Computed values

orthorhombic TaRuSi (tantalum ruthenium silicide) in Pnma by HSE06 (remark: doubtful: it includes the strain energy of another functional's geometry) → formation energy -0.83 eV/atom
cubic Sc-Ti-Ir-Ni compound ScTiIrNi(110) surface in F-43m, 8.8 Å thin film by HISS+SOC → density of states within about 0.2 eV of the Fermi level 0.484 states/eV per atom
Sr2IrPt3Al4 in P-4m2, neutral Ir interstitial, 30-atom cell, from the pure elements by PET-OMAD-S (machine-learned potential) (remark: doubtful: a label or description may not fit the structure that was computed) → formation energy 1.97 eV
Mg-Rh-Bi compound Mg<sub>5</sub>Rh<sub>6</sub>Bi, (010)-cut slab, ~13 Å thick ({110} of the parent cubic lattice), outermost Mg replaced by Zn by PBEsol → density of states within about 0.2 eV of the Fermi level 0.457 states/eV per atom
orthorhombic Ag<sub>2</sub>Al<sub>8</sub>Cu<sub>2</sub>Ni<sub>3</sub>Pt in Fmm2 by PBEsol → formation energy -0.32 eV/atom
wolframite-type InVO4 in P2/c, Bi substituting for In, 1 in 4 by LDA (remark: doubtful: it includes the strain energy of another functional's geometry) → substitution energy 0.99 eV
tetragonal CaCuPtGe<sub>2</sub> (calcium copper platinum germanide) in I-4m2, Na<sub>Ca</sub>, substitution level 1/5 by PBEsol → substitution energy 1.73 eV
monoclinic Co-Ag-Cu compound Co<sub>2</sub>Ag<sub>3</sub>Cu<sub>2</sub> in Cm, Ag<sub>Co</sub><sup>0</sup> (next to 5 Ag, 2 Co and 5 Cu), 35-atom cell, μ<sub>i</sub> = μ<sub>i</sub>(pure element) by PBEsol → formation energy -0.62 eV
hexagonal BaSi<sub>2</sub> (barium silicide) in P6/mmm, Cs<sub>Ba</sub>, 6.25% Cs doping by HSE12 → density of states within about 0.4 eV of the Fermi level 0.364 states/eV per atom
orthorhombic CdPb<sub>3</sub>SeTe<sub>3</sub>(010) surface in Amm2, 13.2 Å thin film by HISS → ionization energy 5.11 eV
orthorhombic AgAu<sub>4</sub>Ca<sub>2</sub>In<sub>6</sub>Y<sub>4</sub>Zn in Imm2 by r²SCAN → formation energy -0.74 eV/atom
PtAg2Cu4 in R3m, (11-20) surface, 5.4 Å film by HSE06 → density of states within about 0.2 eV of the Fermi level 0.271 states/eV per atom
In3S4 in I41/amd, Ti substituting for In (4-fold site), 1 in 12 by r²SCAN → substitution energy -1.64 eV
monoclinic Ti-Mn-Ir compound Ti<sub>5</sub>MnIr<sub>6</sub>(001) surface in P2/m, 19.8 Å thin film by HISS (remark: not the ground state; doubtful: it includes the strain energy of another functional's geometry) → surface energy 2.36 J/m2
tetragonal Mn-Co-Pt compound Mn<sub>3</sub>Co<sub>4</sub>Pt in P-4m2 by r²SCAN (remark: doubtful: the run may have ended in a false, metastable or unconverged electronic or spin state) → density of states within about 0.4 eV of the Fermi level 0.560 states/eV per atom, spin polarisation near the Fermi level -40.71 %
BSe<sub>2</sub>Ta<sub>2</sub>, freestanding sheet by r²SCAN → lattice constant a 3.382 Å, height between the outermost atoms 5.897 Å
orthorhombic Zr<sub>3</sub>TaSi<sub>2</sub> (zirconium tantalum silicide) in Fmm2, Nb<sub>Ta</sub>, substitution level 1/6 by HSE06 → density of states within about 0.4 eV of the Fermi level 0.350 states/eV per atom
rhombohedral Mg<sub>4</sub>Ag<sub>3</sub>Ge (magnesium silver germanide) in R-3m, Va<sub>Ag</sub><sup>0</sup> (14-fold site), 32-atom simulation cell by r²SCAN → density of states within about 0.4 eV of the Fermi level 0.265 states/eV per atom
Mn<sub>2</sub>ZrGe<sub>2</sub> (manganese zirconium germanide), (100)-cut slab, thickness: approx. 8 Å, indexing: ordered cell, substitution: Fe for outermost Mn by PBEsol+DMFT → largest lasting moment of a d shell in the paramagnet 1.563 μB, largest instantaneous moment of a d shell 2.421 μB, mass enhancement of the quasiparticles 3.034
BaCaRh6Ge4 in P6/mmm by r²SCAN (remark: doubtful) → density of states within about 0.4 eV of the Fermi level 0.387 states/eV per atom
monoclinic Ba-Zn-Sn-Pb compound Ba<sub>3</sub>Zn<sub>2</sub>Sn<sub>3</sub>Pb in Cm by HSE06 → density of states within about 0.4 eV of the Fermi level 0.224 states/eV per atom, energy of mixing from Ba3Zn2Sn4 and Ba3Zn2Pb4 in the C2/m structure 6.351 meV/atom
Nb-Au compound Nb<sub>3</sub>Au<sub>2</sub>, (110)-cut slab, ≈10 Å thick, Nb → Ta substitution at the outermost Nb sites by HSE06 → density of states within about 0.2 eV of the Fermi level 0.507 states/eV per atom
monoclinic Ta-W-Mo compound TaW<sub>4</sub>Mo in P2<sub>1</sub>/m, Sc<sub>Ta</sub>, substitution level 1/4 by r²SCAN+SOC → density of states within about 0.4 eV of the Fermi level 0.430 states/eV per atom
tetragonal La-Rh-Ag-Ga compound LaRhAgGa<sub>2</sub> in P4/nmm by r²SCAN+D3(BJ)-ATM+SOC (remark: doubtful: it includes the strain energy of another functional's geometry) → formation energy -0.64 eV/atom
tetragonal Ge<sub>2</sub>O<sub>8</sub>ScTa in I-4, Mo<sub>Ta</sub>, substitution level 1/4 by r²SCAN → computed gap between filled and empty levels 1.341 eV
tetragonal Pd-Al compound Pd<sub>8</sub>Al in I4/mmm by PBEsol → formation energy -0.31 eV/atom
rhombohedral Ba-Rh-Zn compound BaRh<sub>2</sub>Zn in R3m by BEEF-vdW → density of states within about 0.4 eV of the Fermi level 0.864 states/eV per atom
tetragonal Zr-Pd-Al compound Zr<sub>2</sub>PdAl<sub>2</sub> in P4/mbm by OFR2 → density of states within about 0.2 eV of the Fermi level 0.454 states/eV per atom
CaZn in P63/mmc, Mg substituting for Ca, 6.25% Mg by r²SCAN → lattice constant a 4.337 Å, lattice constant c 13.74 Å, mean distance from the doped site to its 6 nearest neighbours 2.955 Å, change in volume per atom -2.666 %
RbAlSe2 in C2/c by HSE06 → mean distance from Se to its 2 nearest neighbours 2.390 Å
FeZnSn2O6 in R3 by PBEsol → density of states within about 0.4 eV of the Fermi level 0.368 states/eV per atom, spin polarisation near the Fermi level -94.84 %, largest spin moment on one atom 3.532 μB
orthorhombic MnFeGe (manganese iron germanide) in Pmmn by PBEsol → density of states within about 0.4 eV of the Fermi level 0.619 states/eV per atom, spin polarisation near the Fermi level -34.75 %, largest spin moment on one atom 2.707 μB